corundum V2O3, (0001) surface plane, d_slab = 4.7 Å; DFT-LDA; magnetic moment: 0.68 μB/atom
CrRu2Si [Fm-3m]; DFT (PBE) (remark: not the ground state); magnetic moment: 0.50 μB/atom
L12 Ni3Fe [Pm-3m], (111) surface, 4.0 Å film; PW91; magnetic moment: 1.17 μB/atom
CoFeB [Fmmm]; DFT (PBE); magnetic moment: 0.97 μB/atom
Ga2CrMn [Fm-3m], (110) surface plane, d_slab = 6.2 Å; DFT-LDA; magnetic moment: 1.20 μB/atom
AlNiCo2 [I4/mmm], (100) surface plane, d_slab = 7.1 Å; DFT (PBEsol); magnetic moment: 0.78 μB/atom
CrBr2 [C2/m]; r2SCAN+rVV10 (remark: not the ground state); magnetic moment: 1.33 μB/atom
NbTaTi2O8 [C2/m]; DFT (PBE); magnetic moment: 0.12 μB/atom
Fe, (001)-oriented film, around 14 angstroms thick, outermost iron swapped out for copper; DFT (PBEsol) (remark: doubtful); magnetic moment: 0.56 μB/atom
Fe7Nb5Ta [R3m]; DFT (PBEsol); magnetic moment: 0.56 μB/atom
Heusler MnCo2Si, (110) surface plane, d_slab = 5.9 Å; DFT (PBE); magnetic moment: 1.07 μB/atom
Ni2CuI6 [C2/m], atomically thin sheet, layer number N = 1; HSEsol (remark: not the ground state); magnetic moment: 0.41 μB/atom
MnNbP [Pnma], (010) surface plane, d_slab = 7.1 Å; LDA (VWN); magnetic moment: 0.40 μB/atom
Mn2HgS3 [Imm2], (100) surface, 8.1 Å film; revPBE; magnetic moment: 1.67 μB/atom
GeCrTe3, atomically thin sheet; PBE+U; magnetic moment: 0.60 μB/atom
Ni5CoFe4Ru2 [I4mm]; DFT (r2SCAN); magnetic moment: 1.39 μB/atom